DFT-r2SCAN run on tetragonal Al₄PtNiCo₄Ir₂Ti₄ in I-42m finished: largest spin moment on one atom = 1.459 μB, energy of mixing from Ti2IrCo2PtAl2 and Ti2IrCo2NiAl2 in the P-4m2 structure = 1.457 meV/atom
DFT-HSE06 run on orthorhombic Zn₂MgS₃ in Pmn2₁, substitutional Sb on the S site (next to 1 Mg and 3 Zn), 1 out of 12 (remark: doubtful) finished: net spin moment of the cell = 0.500 μB, largest spin moment on one atom = 0.235 μB
HISS run on Co5Cu in P-6m2, (11-20) surface, 7.4 Å film (remark: doubtful: the run may have ended in a false, metastable or unconverged electronic or spin state) finished: density of states within about 0.2 eV of the Fermi level = 0.203 states/eV per atom, spin polarisation near the Fermi level = 33.20 %, largest spin moment on one atom = 2.201 μB
revPBE0 run on hexagonal ordered Si₀.₅Ge₀.₅ in P-6m2, neutral vacancy on the Ge sublattice (site 2 of 3), 36 atoms per supercell (remark: doubtful: the moment doesn't fit the electron count, so bands are partly filled on this k-mesh) finished: calculated gap between filled and empty levels = 0.000 eV, net spin moment of the cell = 2.5 μB, largest spin moment on one atom = 0.228 μB
DFT-r2SCAN run on tetragonal ordered RuGe₀.₅Sn₀.₅ in P4/mmm, neutral vacancy on the Ge sublattice, 32-atom supercell, referenced to the pure elements finished: formation energy = 1.24 eV
DFT-HSE06 run on trigonal CrMgRbBr₆ in P312 finished: formation energy = -1.51 eV per atom
DFT-r2SCAN run on tetragonal NbTi₄CN₄ in I4/mmm finished: density of states within about 0.4 eV of the Fermi level = 0.409 states/eV per atom
DFT-r2SCAN run on tetragonal Mn₂GeS₄ in I4₁/amd finished: density of states within about 0.4 eV of the Fermi level = 0.523 states/eV per atom, spin polarisation near the Fermi level = 20.26 %, largest spin moment on one atom = 3.672 μB; vs experiment: Mn2GeS4 (orthorhombic, Pnma): ordered moment = 4.7 μB (for Mn, 4.2 K)
DFT-r2SCAN run on cubic ZnCuNiTa in F-43m, substitutional Al on the Zn site, 1 out of 8 finished: density of states within about 0.4 eV of the Fermi level = 0.371 states/eV per atom
optPBE-vdW run on hexagonal CuZr₆Te₂ in P-62m (remark: doubtful: it includes the strain energy of another functional's geometry) finished: formation energy = -0.48 eV per atom
DFT-HSE06 run on monoclinic TaTi₅N₆ in C2/m finished: density of states within about 0.4 eV of the Fermi level = 0.355 states/eV per atom
HSEsol run on δ-SnAu in P6₃/mmc, substitutional Si on the Sn site, Si doping level: 12.5% finished: density of states within about 0.4 eV of the Fermi level = 0.302 states/eV per atom
DFT-PBEsol run on TiTaNbRh in F-43m finished: density of states within about 0.4 eV of the Fermi level = 0.848 states/eV per atom
r2SCAN+rVV10 run on NbWV2S8 in P3m1, neutral Li interstitial, 36-atom cell finished: density of states within about 0.4 eV of the Fermi level = 0.294 states/eV per atom, spin polarisation near the Fermi level = -53.66 %, net spin moment of the cell = 7.086 μB, largest spin moment on one atom = 0.819 μB
PET-OMat-S (machine-learned potential) run on Pd5Te in C2/m (remark: without LO-TO splitting) finished: highest zone-center phonon = 198 cm⁻¹
DFT-r2SCAN run on orthorhombic MoCr₃C₂ in Fmm2 finished: density = 7.892 g/cm³, mean distance to the nearest neighbour = 2.157 Å, lattice constant a = 4.709 Å, lattice constant b = 7.070 Å, lattice constant c = 6.976 Å, mean distance from Cr to its 4 nearest neighbours = 2.170 Å
DFT-HSE06 run on hexagonal CuEuSb in P6₃/mmc, neutral interstitial Sb, 24 atoms per supercell (remark: doubtful) finished: density of states within about 0.4 eV of the Fermi level = 0.264 states/eV per atom
SevenNet-l3i5 (machine-learned potential) run on rhombohedral ordered Ba₀.₅Sr₀.₅TiO₃ in R3m finished: elastic constant C44 = 27.34 GPa, energy of mixing from BaTiO3 and SrTiO3 in the R3m structure = 8.329 meV/atom, Poisson's ratio (Hill average) = 0.334, longitudinal speed of sound in a polycrystal = 5.461 km/s, transverse speed of sound in a polycrystal = 2.724 km/s, elastic Debye temperature = 387.5 K
DFT-HSE06 run on monoclinic Cu₈YMg₃ in Cm, neutral vacancy on the Cu sublattice (site 2 of 4), 36-atom supercell, referenced to the pure elements (remark: doubtful: it includes the strain energy of another functional's geometry) finished: formation energy = 1.02 eV
DFT-HSE06 run on monoclinic Pt₇Ti in C2/m, substitutional Mo on the Ti site, 1 out of 4 finished: density of states within about 0.4 eV of the Fermi level = 0.661 states/eV per atom
DFT (LDA) run on Mn2PdNi9 in P4/mmm (remark: doubtful: it includes the strain energy of another functional's geometry) finished: formation energy = 0.02 eV per atom
DFT-HSE06 run on orthorhombic AlSiP₃ in Pnma finished: formation energy = -0.39 eV per atom
SOGGA run on orthorhombic ScTeSe(010) in Cmcm, 21.7 Å thick film finished: work function = 6.07 eV
TM run on trigonal HfLi₂Br₆ in P-31m, freestanding sheet, 1L nanosheet finished: electron affinity = 3.87 eV
PET-OMAD-S (machine-learned potential) run on trigonal CdBeSSe in P3m1 finished: formation energy = -0.60 eV per atom
DFT (LDA) run on rhombohedral HgCd₆S₃Te₄ in R3m finished: calculated gap between filled and empty levels = 0.000 eV
DFT-HSE06 run on orthorhombic TlCs₂Sb(100) in Imm2, 13.8 Å thick film finished: ionization energy = 2.27 eV
optB88-vdW run on orthorhombic Zn₄Ca₃ in Immm finished: formation energy = -0.31 eV per atom
DFT-PBEsol run on Pd8InAl2 in C2/m, (100) surface, 6.4 Å film finished: density of states within about 0.2 eV of the Fermi level = 0.513 states/eV per atom
DFT-r2SCAN run on orthorhombic Al₆Fe₅Mn in Cmmm, substitutional Cd on the Al site (next to 6 Al, 6 Fe and 2 Mn), 1 out of 18 (remark: doubtful) finished: density of states within about 0.4 eV of the Fermi level = 0.545 states/eV per atom, spin polarisation near the Fermi level = -28.01 %, net spin moment of the cell = 30.28 μB, largest spin moment on one atom = 3.523 μB
r2SCAN+rVV10 run on hexagonal ZrSe₂ in P6₃mc, freestanding sheet, 4 monolayers finished: hole mass (harmonic mean over directions) = 0.203 m_e
DFT-HSE06 run on ScTi3Ni8 in R3m finished: calculated band gap = 0.00 eV